Computed values

Fe2PtGa3 (P4/mmm) by DFT (PBEsol) -> magnetization M 0.02 μB/atom
YTaN2O (Pmc21) by MACE-MPA-0 (machine-learned potential) -> volume 13.2 Å³ per atom